Task: estimate the DFT-r2SCAN result for a neutral Ti vacancy defect in VTiHfN₃ (No. 156) (24-atom cell).
Answer: electronic DOS in a window of about ±0.4 eV centered on the Fermi energy 0.402 states/eV per atom

Q: What does DFT-PBE give for N substituting for C (site 1 of 6) in NbSiC2 (P3m1) (5.56% N)?
A: The electronic DOS in a window of about ±0.4 eV centered on the Fermi energy is 0.379 states/eV per atom.

Task: estimate the DFT-r2SCAN result for NiAgSrAs₂ (No. 119) (under +2% of biaxial strain in the (001) plane).
Answer: electronic DOS in a window of about ±0.4 eV centered on the Fermi energy 0.392 states/eV per atom

Q: What does DFT-PBE give for an As atom occupying a Si lattice site in ditantalum silicide (No. 72) (under -1% of biaxial strain in the (100) plane, 1 in 8)?
A: The electronic DOS in a window of about ±0.4 eV centered on the Fermi energy is 0.578 states/eV per atom.

Q: What does DFT-PBEsol give for a Nb atom occupying a vanadium lattice site in a sheet of vanadium(IV) selenide (under +1.5% of biaxial strain in its plane, 25% Nb) (remark: not the ground state)?
A: The electronic DOS in a window of about ±0.4 eV centered on the Fermi energy is 0.611 states/eV per atom and the spin polarization ratio near the Fermi energy is -1.30 %.

Task: estimate the LAK result for a Se atom occupying a B lattice site in Pt₃NaB (No. 191) (25% Se).
Answer: electronic DOS in a window of about ±0.4 eV centered on the Fermi energy 0.313 states/eV per atom

Q: What does rev-vdW-DF2 give for MoReP₂I₂ (No. 26)?
A: The electronic DOS in a window of about ±0.4 eV centered on the Fermi energy is 0.557 states/eV per atom.

Q: What does SCAN give for a neutral Ag-on-Sb antisite defect in beta-MgAgSb (24-atom cell)?
A: The electronic DOS in a window of about ±0.4 eV centered on the Fermi energy is 0.308 states/eV per atom.

Q: What does RPBE give for TaZrSi₄ (No. 22)?
A: The electronic DOS in a window of about ±0.4 eV centered on the Fermi energy is 0.241 states/eV per atom.

Task: estimate the rVV10 result for Pb substituting for Ga (site 1 of 2) in GeGa2Sb2Te7 (P3m1) (1 in 8).
Answer: electronic DOS in a window of about ±0.4 eV centered on the Fermi energy 0.448 states/eV per atom

Q: What does DFT-PBE give for Mg at a substitutional site in elemental silver (No. 225) (1 in 27) (remark: doubtful)?
A: The electronic DOS in a window of about ±0.4 eV centered on the Fermi energy is 0.305 states/eV per atom.

Task: estimate the DFT-PBEsol result for a Sc atom occupying a Zr lattice site in Ni₂Zr (No. 227) (12.5% Sc).
Answer: electronic DOS in a window of about ±0.4 eV centered on the Fermi energy 0.957 states/eV per atom

Q: What does rev-vdW-DF2 give for a Pt atom occupying a Ni lattice site in ScNi (No. 123) (under +3% of biaxial strain in the (001) plane, 6.25% Pt)?
A: The electronic DOS in a window of about ±0.4 eV centered on the Fermi energy is 0.722 states/eV per atom.

Q: What does DFT-PBEsol give for a neutral Nb vacancy defect (next to 2 C and 4 N) in Nb₂Ti₃CN₄ (No. 8) (30-atom cell)?
A: The electronic DOS in a window of about ±0.4 eV centered on the Fermi energy is 0.335 states/eV per atom.

Task: estimate the DFT-PBEsol result for RuNiCoSi₆ (No. 44).
Answer: electronic DOS in a window of about ±0.4 eV centered on the Fermi energy 0.353 states/eV per atom

Q: What does DFT (LDA) give for BiTlNa₆ (No. 166)?
A: The electronic DOS in a window of about ±0.4 eV centered on the Fermi energy is 0.382 states/eV per atom.